Calculated properties

PBE run on V₂W₅N₇ [Amm2, orthorhombic] finished: lattice constant a = 2.822 Å, lattice constant b = 2.852 Å, lattice constant c = 34.40 Å, density = 13.42 g/cm³, mean distance to the nearest neighbour = 2.152 Å, shortest distance from V to its first shell of neighbours = 2.137 Å
r2SCAN run on MgCd₄ZnTe₆ [Cm, monoclinic] finished: lattice constant a = 15.17 Å, lattice constant b = 4.572 Å, lattice constant c = 12.94 Å, density = 5.339 g/cm³, mean distance to the nearest neighbour = 2.768 Å, β of the conventional cell = 115.3 °
PBE+U run on ErEu4Rh6Al18 [F-43m] finished: lattice constant a = 13.22 Å
r2SCAN run on WTi2VS8 [Cmm2], +3.6% biaxial strain in the (001) plane finished: lattice constant a = 8.490 Å, lattice constant b = 8.571 Å, lattice constant c = 6.506 Å, density = 4.118 g/cm³, mean distance to the nearest neighbour = 2.342 Å, shortest distance from Ti to its first shell of neighbours = 2.359 Å
PBE run on Hg₂AsF [P-6m2, hexagonal], ε_biax = +1.5% in the (0001) plane finished: lattice constant a = 4.660 Å, lattice constant c = 5.365 Å, density = 8.150 g/cm³, mean distance to the nearest neighbour = 2.682 Å, shortest distance from As to its first shell of neighbours = 2.682 Å, longest distance from As to its first shell of neighbours = 2.690 Å
r2SCAN run on Zn₂GaIn₃O₈ [R-3m, rhombohedral], ε_biax = +1.2% in the (0001) plane finished: lattice constant a = 6.326 Å, lattice constant c = 14.98 Å, density = 6.456 g/cm³, mean distance to the nearest neighbour = 2.050 Å, shortest distance from Zn to its first shell of neighbours = 1.965 Å, longest distance from Zn to its first shell of neighbours = 2.065 Å
r2SCAN run on SnCuPF [P4/mmm, tetragonal] finished: lattice constant a = 3.911 Å, lattice constant c = 4.491 Å, density = 5.613 g/cm³, mean distance to the nearest neighbour = 2.246 Å
PBE run on W₃O₈ [Cmmm, orthorhombic], ε_biax = -1.5% in the (001) plane finished: lattice constant a = 6.445 Å, lattice constant b = 10.13 Å, lattice constant c = 3.818 Å, density = 9.049 g/cm³, mean distance to the nearest neighbour = 1.907 Å, shortest distance from W to its first shell of neighbours = 1.882 Å
PBE run on AlTaO₄ [Cmmm, orthorhombic], ε_biax = +2% in the (100) plane finished: lattice constant a = 6.417 Å, lattice constant b = 6.721 Å, lattice constant c = 3.064 Å, density = 6.833 g/cm³, mean distance to the nearest neighbour = 1.985 Å, shortest distance from Al to its first shell of neighbours = 1.959 Å; vs measured: unstrained AlTaO4 (alumotantite, Pbcn): density = 7.47 g/cm³
PBEsol run on MgSiO₃ [Cm, monoclinic], ε_biax = -0.75% in the (100) plane finished: lattice constant a = 12.42 Å, lattice constant b = 2.791 Å, lattice constant c = 5.942 Å, density = 3.337 g/cm³, mean distance to the nearest neighbour = 1.741 Å, shortest distance from Mg to its first shell of neighbours = 1.823 Å; vs measured: unstrained MgSiO3 (enstatite, Pbca): density = 3.2 g/cm³ (approximate value)
PBE run on Fe5Co2PdNi2 [P4/mmm], -0.75% uniaxial strain along [001] finished: lattice constant a = 2.984 Å, lattice constant c = 13.45 Å, density = 8.608 g/cm³, mean distance to the nearest neighbour = 2.479 Å, shortest distance from Ni to its first shell of neighbours = 2.464 Å, longest distance from Ni to its first shell of neighbours = 2.612 Å
PBEsol run on Hf2Mo2CN3 [P-6m2] finished: lattice constant a = 2.973 Å, lattice constant c = 11.36 Å, density = 11.51 g/cm³, mean distance to the nearest neighbour = 2.221 Å, shortest distance from Hf to its first shell of neighbours = 2.242 Å, longest distance from Hf to its first shell of neighbours = 2.250 Å